At the SevenNet-l3i5 (machine-learned potential) level, GaGe2Sb (space group I-42d) shows a volume of 27 Å³ per atom.
According to HSE06+D3, S1 Se1 Si1 (space group P2/m) has a volume of 20 Å³ per atom.